Relaxed structures from a DFT study of these cases:
- cleavage on the (111) plane of WSi2 (I4/mmm); C11b structure
- the (111) surface of WSi2 (I4/mmm); C11b structure, cut between atomic planes 0.37 Å apart, with Si outermost on both sides

They can include metastable forms, forms that only their symmetry keeps from distorting, and reference structures, such as a clean host or a free molecule. Many lattices were held, and may come from another functional. Learned potentials proposed many of the starting structures, and made any amorphous part.

A slab (30 Si and 15 W atoms), relaxed in r2SCAN with the first 11 atoms held:
45
Lattice="4.5405 0 0 2.2702 8.1239 0 0 0 28.5" pbc="T T F"
Si 4.54 7.519 12.429
W 2.27 6.282 12.789
Si 4.54 5.046 13.149
Si 2.27 3.774 13.519
W 4.54 2.538 13.879
Si 2.27 1.301 14.239
Si 4.54 0.03 14.609
W 4.54 6.917 14.969
Si 2.27 5.68 15.329
Si 4.54 4.409 15.699
W 2.27 3.172 16.059
W 4.54 4.346 6.415
Si 2.27 3.212 6.6
Si 4.54 1.865 7.006
W 2.27 0.7 7.472
Si 2.27 7.578 7.672
Si 4.54 6.269 7.956
W 2.27 4.997 8.459
Si 4.54 3.776 8.798
Si 2.27 2.525 9.155
W 4.54 1.279 9.562
Si 2.27 0.03 9.874
Si 2.27 6.902 10.221
W 4.54 5.664 10.606
Si 2.27 4.418 10.955
Si 4.54 3.158 11.35
W 2.27 1.907 11.715
Si 4.54 0.657 12.067
Si 4.54 1.936 16.438
Si 2.27 0.667 16.783
W 2.27 7.543 17.13
Si 4.54 6.288 17.54
Si 2.27 5.036 17.904
W 4.54 3.781 18.246
Si 2.27 2.551 18.603
Si 4.54 1.302 18.976
W 2.27 0.059 19.288
Si 2.27 6.937 19.641
Si 4.54 5.67 20.274
W 2.27 4.442 20.375
Si 4.54 3.195 20.807
Si 2.27 1.903 21.166
W 4.54 0.635 21.381
Si 4.54 7.646 21.814
Si 2.27 6.286 22.042

A slab (30 Si and 15 W atoms), relaxed in r2SCAN with the first 11 atoms held:
45
Lattice="4.5405 0 0 2.2702 8.1239 0 0 0 28.5" pbc="T T F"
Si 4.54 0.667 12.419
Si 4.54 7.519 12.789
W 2.27 6.282 13.149
Si 4.54 5.046 13.509
Si 2.27 3.774 13.879
W 4.54 2.538 14.239
Si 2.27 1.301 14.599
Si 4.54 0.03 14.969
W 4.54 6.917 15.329
Si 2.27 5.68 15.689
Si 4.54 4.409 16.059
Si 2.272 5.239 6.051
W 4.543 4.435 6.716
Si 2.272 3.111 7.009
Si 4.542 1.875 7.349
W 2.271 0.686 7.847
Si 2.271 7.576 8.027
Si 4.542 6.31 8.288
W 2.271 5.019 8.812
Si 4.541 3.8 9.141
Si 2.271 2.543 9.522
W 4.541 1.295 9.91
Si 2.271 0.033 10.242
Si 2.271 6.903 10.567
W 4.541 5.664 10.979
Si 2.271 4.419 11.321
Si 4.541 3.163 11.697
W 2.27 1.905 12.071
W 2.269 3.17 16.407
Si 4.539 1.912 16.781
Si 2.269 0.656 17.158
W 2.269 7.536 17.499
Si 4.539 6.296 17.911
Si 2.269 5.043 18.236
W 4.539 3.78 18.568
Si 2.269 2.532 18.957
Si 4.539 1.276 19.338
W 2.268 0.056 19.666
Si 2.268 6.889 20.19
Si 4.539 5.623 20.451
W 2.268 4.389 20.631
Si 4.538 3.2 21.129
Si 2.268 1.965 21.469
W 4.537 0.64 21.762
Si 4.538 7.96 22.427
